Computed values

Q: What does r2SCAN+rVV10 give for a Cl atom (bonded to B) of intact adsorbed BCl3 on pristine (0001) facet of α-phase Al2O3 (areal coverage of 0.73 per square nanometer) (remark: at best metastable, as a reacted form is lower; a bond of the surface opens)?
A: The Cl-B bond distance is 1.92 Å and the vertical position with respect to the top non-H surface atom prior to adsorption is 2.4 Å.

Q: What does r2SCAN+rVV10 give for a Cl atom (bonded to B; accepting 2 H bonds from N; one of 3 alike) of intact adsorbed BCl3 on AlN(0001) slab with a mixed top termination of 75% Al–NH2 and 25% Al–NH3 (areal coverage of 1.00 per square nanometer) (remark: the slab has an unscreened polarization field)?
A: The Cl-B bond distance is 1.86 Å, the shortest H···acceptor distance among hydrogen bonds accepted from N is 2.26 Å and the vertical position with respect to the top non-H surface atom prior to adsorption is 2.5 Å.

Q: What does r2SCAN+rVV10 give for a Cl atom (bonded to B; one of 3 alike) of intact adsorbed BCl3 on α-SiO2(0001) (quartz) with 9.7 geminal Si–OH groups per nm² (areal coverage of 0.70 per square nanometer)?
A: The Cl-B bond distance is 1.84 Å and the vertical position with respect to the top non-H surface atom prior to adsorption is 1.8 Å.

Q: What does r2SCAN+rVV10 give for a Cl atom (in BCl2; bonded to B, and to Si of the surface) of reacted BCl3 (split into BCl2 (on Co and Si) and Cl (on Co and Si)) on Si-terminated bare CoSi2(111) surface (outermost trilayer Si-Co-Si) (areal coverage of 0.91 per square nanometer) (remark: other products may be lower)?
A: The Cl-B bond distance is 1.90 Å, the chlorine–silicon bond distance to the surface is 2.43 Å and the vertical position with respect to the top non-H surface atom prior to adsorption is 2.3 Å.